Computed values

| formula | space group | case | method | remark | result |
|---|---|---|---|---|---|
| Cr5W | C2/m | - | r2SCAN | - | lattice parameter a 9.150 Å; b 2.903 Å; lattice constant c 5.797 Å; volumetric mass density 10.08 g/cc; avg. NN distance rNN 2.473 Å; ∠(a, c) of the conventional cell 108.3 ° |
| YbBr2 | Pbcn | La_Yb, 1 out of 8 | r2SCAN | doubtful | lattice parameter a 6.612 Å; b 8.213 Å; lattice constant c 7.312 Å; doped-site bond distance d_avg, averaged over the 6 nearest neighbours 3.028 Å; ΔV_atom/V_atom 1.399 % |
| HgSrAs2O7 | P-1 | S_O (site 3 of 7), with 3.57% sulfur | HSE06 | - | lattice parameter a 5.905 Å; b 7.320 Å; lattice constant c 7.674 Å; ⟨dNN⟩ at the dopant site 2.079 Å; ΔV_atom/V_atom 3.003 % |
| Be2Si2PAs3 | C2 | Ge substituting for As (site 1 of 2), 16.7% Ge | r2SCAN | - | lattice parameter a 11.72 Å; b 5.300 Å; lattice constant c 5.262 Å; doped-site bond distance d_avg, averaged over the 4 nearest neighbours 2.328 Å; ΔV_atom/V_atom 0.323 % |
| Na6FeS4 | P63mc | Sb substituting for Fe, 1 in 4 | PBEsol | - | lattice parameter a 8.997 Å; lattice constant c 6.813 Å; doped-site bond distance d_avg, averaged over the 4 nearest neighbours 2.576 Å; ΔV_atom/V_atom 3.067 % |
| CaSrBa2Te4 | P2/m | - | r2SCAN | - | lattice parameter a 8.333 Å; b 4.812 Å; lattice constant c 8.347 Å; volumetric mass density 4.801 g/cc; avg. NN distance rNN 3.349 Å; ∠(a, c) of the conventional cell 109.4 ° |
| Ga3ZnZr2 | R-3m | - | r2SCAN | - | lattice parameter a 5.257 Å; lattice constant c 12.64 Å |
| InPt4 | C2/c | Zn_In, 1 out of 6 | r2SCAN | - | lattice parameter a 6.929 Å; b 14.02 Å; lattice constant c 4.150 Å; doped-site bond distance d_avg, averaged over the 13 nearest neighbours 2.855 Å; ΔV_atom/V_atom -1.059 % |
| SrBaSi | F-43m | - | HSE06 | - | lattice parameter a 7.838 Å; volumetric mass density 3.491 g/cc; avg. NN distance rNN 3.394 Å; avg. distance from Si to its 8 NNs 3.394 Å |
| NbLaMg2N4 | Pmn21 | - | HSE06 | - | lattice parameter a 7.370 Å; b 5.954 Å; lattice constant c 5.444 Å |
| Au2Nb3 | I4/mmm | Bi_Nb (next to 5 Au and 9 Nb), 1 out of 15 | PBEsol | - | lattice parameter a 3.397 Å; lattice constant c 15.26 Å; doped-site bond distance d_avg, averaged over the 14 nearest neighbours 3.087 Å; ΔV_atom/V_atom 2.013 % |
| SnSiO4 | Cmmm | V substituting for Sn, 1 in 4 | HSE06 | - | lattice parameter a 6.212 Å; b 6.352 Å; lattice constant c 2.895 Å; doped-site bond distance d_avg, averaged over the 6 nearest neighbours 1.929 Å; ΔV_atom/V_atom -2.783 % |
| CoZrMg | Cmcm | - | PBEsol | - | lattice parameter a 3.163 Å; b 17.25 Å; lattice constant c 3.965 Å |
| RhLaMgGe2 | I-4m2 | Ba_La, 1 out of 5 | r2SCAN | - | lattice parameter a 4.246 Å; lattice constant c 11.21 Å; doped-site bond distance d_avg, averaged over the 16 nearest neighbours 3.417 Å; ΔV_atom/V_atom 1.976 % |
| BiPtCe | F-43m | Co_Pt, 1 out of 8 | PBEsol | - | lattice parameter a 6.722 Å; doped-site bond distance d_avg, averaged over the 8 nearest neighbours 2.833 Å; ΔV_atom/V_atom -1.779 % |
| Sn3FeMn2 | Cmmm | Cd_Sn (site 1 of 2), 1 out of 18 | r2SCAN | - | lattice parameter a 5.538 Å; b 9.293 Å; lattice constant c 4.556 Å; doped-site bond distance d_avg, averaged over the 6 nearest neighbours 2.745 Å; ΔV_atom/V_atom 0.416 % |
| Al3NiPt | P3m1 | Fe_Pt, 1 out of 6 | r2SCAN | - | lattice parameter a 4.095 Å; lattice constant c 5.018 Å; doped-site bond distance d_avg, averaged over the 11 nearest neighbours 2.543 Å; ΔV_atom/V_atom -1.311 % |
| wurtzite-stannite ZnCu2GeS4 | - | Bi_S (site 1 of 3), 1 out of 16 | r2SCAN | - | lattice parameter a 7.425 Å; b 6.587 Å; lattice constant c 6.256 Å; doped-site bond distance d_avg, averaged over the 4 nearest neighbours 2.623 Å; ΔV_atom/V_atom 3.189 % |
| Zn3MgS2Te2 | P3m1 | Al_Mg (next to 3 S and 1 Te), 1 out of 6 | r2SCAN | - | lattice parameter a 4.129 Å; lattice constant c 26.94 Å; ΔV_atom/V_atom -0.039 % |
| Ga3RuY3Ge2 | P-62m | - | r2SCAN | - | lattice parameter a 6.970 Å; lattice constant c 4.213 Å; volumetric mass density 6.765 g/cc; avg. NN distance rNN 2.748 Å; min. internuclear distance 2.637 Å |
| TaRhO4 | P2/c | Pt_Rh, 1 out of 4 | r2SCAN | - | lattice parameter a 4.558 Å; b 5.709 Å; lattice constant c 5.140 Å; doped-site bond distance d_avg, averaged over the 6 nearest neighbours 2.063 Å; ΔV_atom/V_atom 1.055 % |
| argutite (GeO2) | - | Ru_Ge, 1 out of 16 | r2SCAN | - | lattice parameter a 4.417 Å; lattice constant c 2.890 Å; doped-site bond distance d_avg, averaged over the 6 nearest neighbours 1.958 Å; ΔV_atom/V_atom 0.955 % |
| InB4N4P | R3m | - | r2SCAN | - | lattice parameter a 2.876 Å; lattice constant c 36.78 Å |
| V6W5Mo | C2/m | Ta substituting for W (site 2 of 3), 1 in 10 | r2SCAN | - | lattice parameter a 7.511 Å; b 13.04 Å; lattice constant c 4.340 Å; doped-site bond distance d_avg, averaged over the 8 nearest neighbours 2.696 Å; ΔV_atom/V_atom 0.732 % |